Calculated properties

[PBE0-D3(BJ)] gas-phase reaction CH3CHCCCH2 → CH3CCCCH + H2: imaginary frequency of the transition state (magnitude) = 1280 cm⁻¹, shortest C-H distance in the transition state (breaking bond) = 1.542 Å, longest C-H distance in the transition state (breaking bond) = 1.568 Å, H–H separation in the transition state for the incipient bond = 0.965 Å
[LDA] ytterbium-doped wurtzite GaN (8.33% of cation sites), zero pressure, one Ga44Yb4N48 SQS, single-domain state (remark: the same calculation in r2SCAN+rVV10 missed its lab check): piezo coefficient d33 = 4.7 pm/V, piezo coefficient d31 = -2.2 pm/V, piezo coefficient d15 = -3.6 pm/V, substrate-clamped piezoelectric response d33,f along c = 3.22 pm/V
[RPBE//rev-vdW-DF2] reaction Si(CH3)(OC(CH3)(CHC(CH3)(O)))* → acac* + SiCH3* on Cu(111), acac: acetylacetonate (remark: not checked against measurements): reaction energy at infinite separation of the adsorbed species = 0.42 eV
[ωB97M-V/SMD//B3LYP-D4 with no outer waters] the aqueous conversion of [Cu(P2O7)(H2O)4]²⁻ (octahedral, doublet, ligand bound by 2 phosphoryl O) to [Cu(HP2O7)(OH)(H2O)2]²⁻ (square pyramidal, doublet, ligand bound by 2 phosphoryl O, protonated at phosphoryl O), balanced by liquid water; ligand, in any protonation state: pyrophosphate (remark: not checked against measurements): standard Gibbs energy change (ΔG°, 25 °C) = 9.5 kJ/mol
[transition-state theory on r2SCAN+rVV10] bare (0001) face of ruthenium, reaction [CHO2]* + HfCp(NMe2)3 → NMe2* + [CHO2]Hf(C5H5)(NMe2)2* (HfCp(NMe2)3 = (cyclopentadienyl)tris(dimethylamido)hafnium) at a full inhibitor layer of HCOOH (bound by HCOOH → CHO2* + ½ H2; 7.6 per nm²), 1.57 nm² periodic slab, gas held at 10 Pa (remark: not checked against measurements; a surface atom is drawn up, over an unknown barrier; from a constrained structure, not a true saddle; with estimated vibrations): log10 of the first-order pre-exponential factor for reaction of the adsorbed species in s⁻¹ at 250 °C = 8.4, log10 of the rate constant from the adsorbed state in s⁻¹ at 250 °C = -32.8
[harmonic transition-state theory on rev-vdW-DF2] the reaction SiHBr3* → SiBr3* + H* on Si-terminated C49-TiSi2(021) (axes a < c < b) (remark: this method missed its lab check on barriers): log₁₀ of the forward rate constant kf (s⁻¹) at 200 °C = 11.6, log₁₀ of the forward rate constant kf (s⁻¹) at 300 °C = 11.8, log₁₀ of the forward rate constant kf (s⁻¹) at 400 °C = 11.9, log10 of the site-normalized backward rate constant in s⁻¹ at unit coverages, 300 °C = 3.3, log10 of the reaction probability per incident gas molecule at 300 °C = -1.7
[PBEsol] rutile TiO2, (001) film strained 25% of the way to the lattice of SnO2, space group I212121 (remark: not checked against measurements; its symmetry isn't settled; a negative frequency is imaginary): lowest zone-centre optical mode frequency (24-atom cell, LO–TO splitting neglected) = -7 cm⁻¹, frequency of the hardest optical Γ mode in the 24-atom cell with no LO-TO correction = 782 cm⁻¹
[r²SCAN] a-InGaZnO4 obtained at a quenching rate of 3 K ps⁻¹, In atom (bonded to 6 O; 2.91 Å from the defect) at interstitial H (charge -1; as a hydroxyl; nearest metals Ga at 2.4 Å, In at 2.7 Å, Ga at 2.7 Å, In at 2.9 Å and Ga at 3.2 Å) (remark: such values missed their lab check, which had only other elements; a learned potential made the glass; it may ionize in a larger cell; metals trap two of the electrons, and in HSE06 such forms are almost never as stable as charge +1): ¹¹⁵In quadrupolar coupling constant C_Q = 163 MHz, asymmetry parameter of the nuclear quadrupole interaction = 0.22